Crystal  Space group  Case  Theory  Remark  Result
Ti2ZnN MAX phase  -  gold-on-titanium substitution, 25% Au  DFT-LDA  -  DOS near EF (about ±0.4 eV) 0.410 states/eV per atom
MnSnSe4  #12  nanosheet, 2 layers  r2SCAN meta-GGA  -  highest spin moment of any atom 3.398 μ_B
karrooite (MgTi2O5)  Cmcm  Co substituting for Ti, 1 in 12  r2SCAN+rVV10  doubtful: it includes the strain energy of another functional's geometry  energy of substitution 8.2 eV
YSc3In2N6  #164  germanium-on-indium substitution, 1 in 8  GGA-PBEsol  -  energy of substitution 0.9 eV
GdTe2  #129  -  MACE-MPA-0 (machine-learned potential)  -  V/N 30 Å³ per atom
La6YS8  #139  neutral lanthanum vacancy, 30-atom cell  r2SCAN+D3(BJ)-ATM  doubtful  DOS near EF (about ±0.4 eV) 0.372 states/eV per atom
Pb4S2SeTe  #6  -  DFT-LDA  -  calculated widest band gap in the vicinity of the Fermi level 0.234 eV; calculated gap between the highest occupied and lowest unoccupied levels 0.234 eV
TlHfS2F  #11  (010)-oriented surface, 3.6 Å film  HSE12  -  valence band maximum below the vacuum level 6.8 eV
Zr4S7Se  #8  nanosheet, 1 layer  DFT-LDA  -  electron affinity (EA) 5.5 eV
Sc3C2  #167  titanium-on-scandium substitution, 1 in 18  HISS  doubtful: the cells may differ in a second way, such as a distortion that only some of them made, so their differences needn't come from the stated change  DOS near EF (about ±0.4 eV) 0.356 states/eV per atom
WMoS2Te2  -  As substituting for S (next to 1 Mo and 2 W) in a sheet, 1 in 12  GGA-PBEsol  -  net μ_spin per cell 0.998 μ_B; highest spin moment of any atom 0.154 μ_B
TaNb3Ni4Si4  Pm  -  SevenNet-l3i5 (machine-learned potential)  -  Hill-averaged shear modulus GH 80.22 GPa; Young's modulus (Voigt–Reuss–Hill average) 213.0 GPa; maximum phonon frequency at Γ (simulation cell) 394.1 cm^-1; enthalpy of mixing ΔH_mix from the Pnma end members NbNiSi and TaNiSi -1.354 meV/atom; ν (Hill average) 0.328; longitudinal wave velocity of the polycrystalline aggregate 6.178 km s⁻¹